1. Ba8As4SeS (space group F-43m): HSE06 ΔH_mix relative to Ba4As2S (Fd-3m) and Ba4As2Se (Fd-3m) 0.845 meV/atom